Calculated properties

| Crystal | Space group | Method | Cell parameter a [Å] | Length of lattice vector c [Å] | ρ$_{calc}$ [g/cm³] | Mean NN distance [Å] | Minimum first-shell coordination distance d$_{min}$ of Sb [Å] | Maximum first-shell bond length around antimony [Å] |
|---|---|---|---|---|---|---|---|---|
| tetragonal Al$_2$Ga$_5$Sb$_7$ | #119 | hybrid DFT (HSE06) | 4.349 | 42.95 | 5.130 | 2.660 | 2.658 | 2.668 |